Compound  Case  Theory  Remark  Energy relative to AbbA BaCbA stacking [meV per unit cell]
monolayer Bi₂Se₃ on monolayer InSe in antiparallel AbbA AcBaC stacking  stacking listed bottom to top, anions in uppercase, layers strained to a common in-plane lattice constant  HSE06-D3(BJ) on r2SCAN+rVV10 geometries  not checked against measurements; sensitive to the layer spacing, which this method didn't relax  138.59